Simulation summary

wurtzite GaN [P63mc], As on N's site next to Fe on Ga's site, charge 0, spin 5/2, about C3v symmetry, nucleus: Fe with 3 N at 1.95 Å and 1 As at 2.30 Å, part of the defect and with the most spin
functional: DD-PBE0 on HSE06 geometries
remark: transition-metal guests' couplings missed their lab check; the orbital term is left out, and may be large
isotropic ⁵⁷Fe hyperfine coupling a: -12.1 MHz
axial ⁵⁷Fe hyperfine coupling b (A∥ = a + 2b): -0.57 MHz